Simulation summary

The (11-20) surface of HfZrCTe (P-3m1) (7.0 Å film) was studied in r²SCAN, where its density of states N(E) averaged over approximately EF ± 0.2 eV equals 0.564 states/eV per atom.
Within GGA-PBEsol, a (010)-oriented Sc5SnTe5 surface (C2/m, No. 12) (film 8.7 angstroms in thickness) is found to have a density of states N(E) averaged over approximately EF ± 0.2 eV of 0.380 states/eV per atom.
a (100)-oriented Cr4Ru surface (I4/m, No. 87) (film 9.6 angstroms in thickness) was studied in GGA-PBEsol, where its density of states N(E) averaged over approximately EF ± 0.2 eV equals 1.066 states/eV per atom.
A (100)-oriented film of ScGeO (slab thickness of about 7 Å, surface indexed in the ordered cell) was studied in HISS, where its density of states N(E) averaged over approximately EF ± 0.2 eV equals 0.360 states/eV per atom.
Within LDA, ZrMoO4 (Cmmm, No. 65) is found to have a density of states N(E) averaged over approximately EF ± 0.2 eV of 0.372 states/eV per atom, a spin polarization near the Fermi level of 90.51 % and a maximum spin magnetic moment on a single atom of 1.901 μ_B.
a (11-20)-oriented La3ZnIn2 surface (P-3m1, No. 164) (film 8.1 angstroms in thickness) was studied in GGA-PBEsol, where its density of states N(E) averaged over approximately EF ± 0.2 eV equals 1.147 states/eV per atom.
A sheet of NbS2 (R-3m) (4 layers) was studied in LDA, where its density of states N(E) averaged over approximately EF ± 0.2 eV equals 0.630 states/eV per atom.
Within MVS, a (010)-oriented Si2CGe surface (C2/m, No. 12) (film 3.5 angstroms in thickness) is found to have a density of states N(E) averaged over approximately EF ± 0.2 eV of 0.050 states/eV per atom.
Within LDA, a (100)-oriented MgPt2Al surface (I4/mmm, No. 139) (film 6.1 angstroms in thickness) is found to have a density of states N(E) averaged over approximately EF ± 0.2 eV of 0.425 states/eV per atom.
Within r2SCAN+rVV10, the (110) surface of V3W6Cr2 (C2/m) (12.7 Å film) is found to have a density of states N(E) averaged over approximately EF ± 0.2 eV of 0.630 states/eV per atom.
Within r²SCAN, Mo2RuCu (P4mm, No. 99) is found to have a density of states N(E) averaged over approximately EF ± 0.2 eV of 0.945 states/eV per atom and an avg. Fermi velocity vF of 2.698 10⁵ m/s.
Within TM, a (110)-oriented GaGe2Bi surface (I-42d, No. 122) (film 8.5 angstroms in thickness) is found to have a density of states N(E) averaged over approximately EF ± 0.2 eV of 0.207 states/eV per atom.